At the PBEsol level, intermetallic Ni4InSn6 (001) (space group I-42m) (film 9.4 angstroms in thickness) shows a work function of 4.4 eV. According to r2SCAN, the (001) surface of CaMn4Ge6 (space group I-42m) (8.7 Å film) has a density of states within about 0.2 eV of the Fermi level of 0.502 states/eV per atom, a spin polarisation near the Fermi level of -23.71 % and a largest spin moment on one atom of 3.577 μB.